Formula, Space group, System, Theory, Remark, Result
"Ir(111), with a quarter layer of O in fcc hollows (2×2)", -, "P atom (bonded to 3 H, and to Ir of the surface) of intact adsorbed PH3, coverage 0.98 per nm²", PBEsol ΔSCF on r2SCAN+rVV10 geometries, "its lab check passed, but had no case like this; at best metastable, as a reacted form is lower", "EB(P 2p3/2) (EF = 0, calibrated to one experimental line) 130.62 eV"
hydrogenated amorphous silicon carbonitride (SiCN:H) with 39% H (modelled as Si36N22C28H54), -, "reaction Si-N + HF → Si-F + H-N of one molecule with one Si-N bond, lowest found in a search over such bonds", r2SCAN on r2SCAN+rVV10 geometries, "barely checked against measurements; the glass is a bond-switching model; probably about 0.2 eV too low, to judge by coupled cluster on molecules; the molecule may have easier ways to react", transition-state energy relative to the gas-phase molecule and pristine glass -0.19 eV
α-quartz SiO2, P3221, "vacancy of O, charge +2, atom: O with 3 Si at 1.77 to 1.81 Å, 1.8 Å from the defect", HSE06 ΔSCF on r2SCAN geometries, such values missed their lab check, O 1s XPS chemical shift relative to the defect-free host 3.62 eV
reaction Ru(dmbd)* + O* → Ru(CH3C(CH2)C(CH2)CH2)* + OH* on Ru(10-15), -, "dmbd: 2,3-dimethylbutadiene", harmonic transition-state theory on optB88-vdW//rev-vdW-DF2, the same calculation in rev-vdW-DF2 missed its lab check on barriers, "lg(kf/s⁻¹) at 200 °C, site-normalised, unit coverages -2.2; lg(kf/s⁻¹) at 300 °C, site-normalised, unit coverages 0.4; lg(kf/s⁻¹) at 400 °C, site-normalised, unit coverages 2.2; lg(k_rev/s⁻¹) at 300 °C, site-normalised, unit coverages -1.0"
amorphous Al₂O₃/monolayer MoS₂ stack, -, Al atom (bonded to 4 O at 1.72 to 1.79 Å; 5.6 Å into the amorphous Al2O3 from the interface) in a stack, HSE06 on HSE06+D3(BJ) geometries, one small model of the interface, ground-state IAO charge of Al 1.38 e
B2 LaMg, -, r2SCAN lattice parameters and atomic positions, r2SCAN, -, average carrier speed at the Fermi level 4.21 ×10⁵ m/s
gas-phase H₂O⁺ formation via e⁻ + GeCl₂(OH₂) → GeCl₂ + H₂O⁺ + 2e⁻, -, -, B2GP-PLYP-D3(BJ)//ωB97X-D3(BJ), not checked against measurements, 0 K thermochemical threshold energy 12.99 eV
bare W(110) as against amorphous SiO₂ with 4.1 × 10¹⁴ OH/cm², -, "initial uptake of tetrakis(dimethylamido)zirconium after the inhibitor acetylacetone (enol) (100 Pa; a full layer wherever it stays), precursor pressure of 10 Pa", transition-state theory on r2SCAN+rVV10 (no better than guessing on published processes), "this method missed its lab check on sticking probabilities; first steps on ideal surfaces, not a film's selectivity; one patch of a glass that a learned potential made; the slab has a lower form; this approach missed its lab check on selectivity; uptake on SiO2 may be too high; uptake on W(110) may be too high", log10(R_W(110)/R_SiO₂) for uptake at 150 °C -24.8; log10(R_W(110)/R_SiO₂) for uptake at 250 °C -22.2; log10(R_W(110)/R_SiO₂) for uptake at 350 °C -20.4
anatase TiO₂(001) hydroxylated to 4.7 terminal OH groups/nm², -, "surface O atom (bonded to H and Ti, and to Ti of the adsorbate; donating an H bond to O; 0.1 Å below the adsorbate-free surface's top heavy atom) beside the adsorbed product of the step O-H* + Ti(OiPr)4 → O-Ti(OiPr)3* + iPrOH, coverage = 0.78/nm2", r2SCAN on r2SCAN+rVV10 geometries, the real surface's full reconstruction is left out; the product may have lower forms, "ground-state Bader charge of O -1.26 e; net Bader charge of the core-ionized oxygen atom, core-hole charge included -0.84 e"
a-InGaZnO₄ obtained at a quenching rate of 270 K ps⁻¹, -, "O atom (bonded to 1 In and 3 Zn; 3.00 Å from the defect) at interstitial H (charge -1; as H on metal; nearest metals Ga at 1.6 Å, Zn at 2.3 Å, Zn at 2.5 Å, In at 3.1 Å and Ga at 3.1 Å)", r2SCAN, "not checked against measurements; a learned potential made the glass; usually not the lowest form at this charge; without the cell's charged background, about 0.2 eV higher per unit of positive charge; with the core hole its sign may differ", "initial-state oxygen 1s core-electron binding energy minus its mean value in the film without defects -0.02 eV; O 1s binding energy shift in the initial-state approximation, relative to the same atom without the defect -0.15 eV"
the reaction CCCHCC* → CHCC* + C2* on Sc/Si-terminated ScSi(010) (axes c < a < b), -, -, RPBE//rev-vdW-DF2, -, "intrinsic activation energy of the surface step, from the adsorbed reactant 1.33 eV"
surface decomposition of CH₃C(CH₂)(CH₃)N* to CH₃C(CH₂)CH₃* + N* on the Si termination of tetragonal-phase MoSi₂(112), -, -, harmonic transition-state theory on optB88-vdW//rev-vdW-DF2, the same calculation in rev-vdW-DF2 missed its lab check on barriers; the surface itself rearranges, "log10 of the forward rate coefficient in s⁻¹ at 200 °C 6.6; log10 of the forward rate coefficient in s⁻¹ at 300 °C 7.9; log10 of the forward rate coefficient in s⁻¹ at 400 °C 8.8; lg(k_rev/s⁻¹) at 300 °C, site-normalised, unit coverages 8.3"
gas-phase ligand-exchange reaction BBr₃ + Si₂H₆ → BHBr₂ + SiH₃SiH₂Br, -, -, ωB97M-V//ωB97X-D3(BJ), not checked against measurements, enthalpy of reaction at 298 K -23.3 kJ/mol; free enthalpy of reaction ΔrG at 100 °C and 1 bar -32.5 kJ/mol; free enthalpy of reaction ΔrG at 200 °C and 1 bar -34.7 kJ/mol; free enthalpy of reaction ΔrG at 300 °C and 1 bar -36.8 kJ/mol; free enthalpy of reaction ΔrG at 400 °C and 1 bar -38.9 kJ/mol
interstitial molecular O₂ in amorphous In-Ga-Zn-O with In:Ga:Zn of 3:2:1, -, "site: beside a void, form at q = 0: triplet O₂, metal bonds: none on either O, EC − EF = 0 eV, reference: O₂(g)", r2SCAN, "a learned potential made the glass; not checked against measurements, and a related check on crystals missed; without dispersion; one site in one model", charged-state formation energy (q = 0) 0.89 eV; charged-state formation energy (q = -1) 0.51 eV; charged-state formation energy (q = -2) 0.70 eV
interstitial oxygen in amorphous indium gallium zinc oxide (In:Ga:Zn = 2:1:3), -, -, DD-PBE0, "a learned potential made the glass; not checked against measurements, and a related check on crystals missed", standard deviation over sites of the Fermi level at which charge states 0 and -2 have equal formation energy 0.29 eV; site-to-site spread (1σ) in the (0/-2) defect level position above Ev 0.26 eV
surface reaction CH₂CCHC_ads → CHCCHC_ads + H_ads on single-crystal Rh(111), -, -, r2SCAN+rVV10//rev-vdW-DF2, the same calculation in rev-vdW-DF2 missed its lab check; the slab's lower magnetic state isn't used, "intrinsic activation energy of the surface step, from the adsorbed reactant 0.70 eV"
AlN(101̄0) with all Al on-top sites singly occupied by NH₂ and all N on-top sites by H, -, "band of the symmetric N-H stretch of weakly hydrogen-bonded NH2 bonded to Al (3 modes per cell) at the reacting site before the step N-H* + Hf(NEtMe)4 → N-Hf(NEtMe)3* + HNEtMe, 0.9 nm² surface cell", rev-vdW-DF2, -, ⟨d⟩ of the stretching bonds 1.025 Å
a-In–Ga–Zn–O with cation ratio In:Ga:Zn = 5:1:6, -, "O atom (bonded to 4 Zn; 2.76 Å from the defect) at an O vacancy holding two H (charge +2; as one H on metal and a hydroxyl; the missing O was bonded to 1 In and 3 Zn; nearest metals Zn at 1.8 Å, In at 2.0 Å, Zn at 2.4 Å, Zn at 2.4 Å and In at 3.6 Å)", LAK on r2SCAN geometries, such values missed their lab check; a learned potential made the glass; includes a lasting rearrangement of the glass, oxygen-17 quadrupolar coupling C_Q 2.16 MHz
Si, -, "substitutional Au neighboring substitutional B, charge 0, spin 1, about C1 symmetry, nucleus: Si with 4 Si at 2.35 to 2.39 Å, 3.6 Å from the atom with the most spin, mean of 2 alike", HSE06, the ground state is unsure; the isotropic part lacks core polarization, weakest principal silicon-29 hyperfine coupling -17.5 MHz; median-magnitude eigenvalue of A(²⁹Si) -17.8 MHz; ²⁹Si principal hyperfine coupling constant of largest magnitude -27.8 MHz
an isolated pair of neutral He and Te atoms, -, "lowest electronic state found, head-on collision, by centre-of-mass energy", scalar-relativistic PBE0, not checked against measurements, turning-point distance for a collision energy of 1000 eV 0.2872 Å; turning-point distance for a collision energy of 3000 eV 0.1641 Å
*Hf(NH)I₂ → *Hf(NH)I + *I on the Hf/N-terminated HfN(100) facet, -, -, rev-vdW-DF2, this method missed its lab check; the program warned about an electronic state, "intrinsic activation energy of the surface step, from the adsorbed reactant 0.27 eV"
sphalerite-type Al₀.₈₃Sc₀.₁₇N with Gd occupying 4.17% of the cation sublattice, -, "σ = 0, single SQS configuration, Al₃₈Sc₈Gd₂N₄₈", r2SCAN+rVV10, -, ECN(Al) 4.0; mean bond length at Al sites 1.907 Å; ECN(Sc) 4.0; mean bond length at Sc sites 2.066 Å; ECN(Gd) 4.0; mean bond length at Gd sites 2.212 Å
gas-phase reaction Bi(OiPr)3 → Bi(OH)(OiPr)2 + propene, -, -, ωB97M(2)//PBE0-D3(BJ), not checked against measurements, single-step enthalpy barrier at 298 K 244.5 kJ/mol
free pair of neutral krypton and niobium atoms, -, "different orbitals for different spins, lowest state found", scalar-relativistic LDA, unlike r2SCAN's, difference between the numbers of majority- and minority-spin electrons at 0.6 Å 1; difference between the numbers of majority- and minority-spin electrons at 0.7 Å 1; difference between the numbers of majority- and minority-spin electrons at 0.8 Å 1; difference between the numbers of majority- and minority-spin electrons at 1 Å 1; difference between the numbers of majority- and minority-spin electrons at 1.6 Å 3